We ran scalar-relativistic r2SCAN on an isolated pair of neutral V and Cd atoms (lowest electronic state found, spin-unrestricted) (remark: spin-contaminated, so the true ground state's may differ) and found that its number of spin-up minus spin-down electrons with the atoms 0.25 Å apart is 1.
We ran r2SCAN on Cr on Si's site in diamond cubic Si in Fd-3m (net spin 2 μB at charge 0 and 3 μB at charge -1) (remark: may be a broken-symmetry spin state; one charge would lose its carrier to a band; the carrier changes its orbital on the way; such barriers missed their lab check, and real ones can be far lower) and found that its classical barrier to electron trapping by the defect in charge state 0, from configuration-coordinate curves is 0.03 eV, its electron capture barrier from Marcus theory (initial charge state 0) is 0.03 eV and its Marcus activation energy for hole capture by the defect in charge state -1 is 0.96 eV.
We ran LC-ωPBE-D3(BJ)/SMD//B3LYP-D4 on aqueous-phase scission of the silicon–oxygen bond in SiF3-OSiH3 (a molecular model for SiO2) by the OH⁻ ion (3 extra explicit H2O, [etchant] = 1 M, associative pathway) (remark: this method missed its lab check) and found that its free energy of activation ΔG_act (25 °C, max. rise from reactants or any prior minimum) is 62.5 kJ mol⁻¹ and its lg(k/s⁻¹) per bond from Eyring theory at 25 °C and c(etchant) = 1 mol/L is 1.8.
When the abstraction Al(CH3)3(g) + Cl(g) → Al(CH2)(CH3)2(g) + HCl(g) is calculated with PBE0-D3(BJ) on a saddle from the learned potential OrbMol-v2 (remark: not checked against measurements; DFT didn't confirm this saddle), the TS electronic energy relative to isolated reactants (doublet surface) is -47.6 kJ mol⁻¹.
When diffusion of the Si vacancy along the coincidence interface of C54 TiSi2(001) with bcc Ta(110) (matched at 6:15 surface cells, rotated by 10.7°, Ta strained by 1.6% and 0.2%, with a the shortest axis and c the longest) is calculated with PBEsol (remark: the same calculation in r2SCAN missed its lab check; an idealized interface), the segregation energy relative to the same defect in bulk TiSi2 (negative = favourable) is -2.07 eV.
We ran r2SCAN on a H dopant on a N site in ordered Sc0.125Al0.875N in Cm (ordered alloy, 4b site with 3 Al and 1 Sc nearest neighbors at an average distance of 1.91 Å) and found that its H–Al nearest-neighbour bond length for charge -2 is 1.75 Å and its magnitude of the H displacement from its lattice site for defect charge -2 is 1.29 Å.
When the reaction O-H* + O-ZnMe* → (O)2Zn* + CH4 (later ligand exchange; following O-H* + ZnMe2 → O-ZnMe* + CH4; the grafted Zn is bonded to one O of the surface) on amorphous SiO2 surface bearing 4.1 OH groups per nm² (slab model with a 1.45 nm² lateral cell) is calculated with r2SCAN+rVV10 (remark: not checked against measurements; one patch of a glass that a learned potential made), the reaction energy to separated products at the most favorable site found is 0.02 eV.
When a pair of neutral Si and Y atoms in vacuum (lowest-energy state found, with respect to the isolated atoms) is calculated with scalar-relativistic ωB97M-V (remark: not checked against measurements), the interaction energy at a separation of 1.8 Å is 2.503 eV, the interaction energy at a separation of 2 Å is -0.196 eV and the interaction energy at a separation of 2.2 Å is -1.255 eV.
When the bcc Mo(110) / fcc Ir(111) junction (listed from the bottom up, matched at 14:15 surface cells, strained by up to 1.1%, each crystal's close-packed rows turned from the last one's by 11°) is calculated with r2SCAN (remark: an idealized interface), the net charge per unit area of the bottom Mo from Bader analysis is 4.9 e/nm² and the net Bader charge per unit area of the upper Ir is -4.9 e/nm².
We ran PBE0-D3(BJ)/SMD//B3LYP-D4 on the Si-N cleavage reaction in the SiN_x wet etch by aqueous HF (model cluster SiF3-N(SiH3)2) (3 extra explicit H2O, [etchant] = 1 M, associative pathway) (remark: this method missed its lab check; the change with temperature is unreliable; ωB97M-V's Si-N barriers are far below those from measured etch rates) and found that its lg(k/s⁻¹) per bond from Eyring theory at 80 °C and c(etchant) = 1 mol/L is 5.8.
When oxygen interstitial near the heterointerface of an amorphous HfO2 film on amorphous In3GaZn2O8 (0.9 Å into the amorphous HfO2 from interface 1, bonded to 2 Hf + 1 O at charge +1, bonded to 1 Hf + 1 In + 1 Zn at charge -2) is calculated with HSE06 (remark: one site in one model; this method missed its lab check), the defect level (0/-2) above E_V of a-HfO2 is 2.02 eV and the thermodynamic transition level (0/-2), energy below the conduction band minimum of amorphous HfO2 is 3.53 eV.
We ran harmonic transition-state theory on RPBE//rev-vdW-DF2 on the reaction ZnCl* → Zn* + Cl* on W(110) (remark: the saddle is mainly another motion than the bond's breaking) and found that its base-10 logarithm of the forward reaction rate constant in s⁻¹ at 200 °C is 11.8, its base-10 logarithm of the forward reaction rate constant in s⁻¹ at 300 °C is 11.8, its base-10 logarithm of the forward reaction rate constant in s⁻¹ at 400 °C is 11.9 and its log10 of the reverse rate constant in s⁻¹ at 300 °C, per site at unit coverages is 8.6.
We ran PBE0-D3(BJ) on r2SCAN+rVV10 geometries on one He atom in amorphous phase of ZrO2 (remark: not checked against measurements; a learned potential made the glass) and found that its binding energy at the deepest site in the host (free gas as zero, negative if bound, median across 5 cells) is 0.18 eV.
We ran r2SCAN+rVV10 on Hf-doped anatase TiO2 (1 Hf replacing Ti per 16 f.u.) (space group P-4m2, zero stress) (remark: not checked against measurements) and found that its average bond length d_av of Ti is 1.947 Å, its ECN of Ti is 6, its average bond length d_av of Hf is 2.040 Å and its ECN of Hf is 5.9.
When outward diffusion of H at the Ru/Si-terminated CsCl-type RuSi(110) surface (areal density 1.4 H atoms/nm², from the strongest binding site no more than 2.15 Å below the surface to the strongest one on it, ignoring tunnelling) is calculated with BEEF-vdW + harmonic transition-state theory on rescaled rev-vdW-DF2 geometries and vibrations (remark: not checked against measurements), the log₁₀ rate constant (s⁻¹) at 200 °C is 13.0, the log₁₀ rate constant (s⁻¹) at 300 °C is 13.1 and the log₁₀ rate constant (s⁻¹) at 400 °C is 13.1.
When atomic C adsorbed on Ru(0001) is calculated with optB88-vdW//rev-vdW-DF2 (remark: the same calculation in rev-vdW-DF2 missed its lab check), the formation energy w.r.t. CH4(g) + H2(g) is 1.15 eV.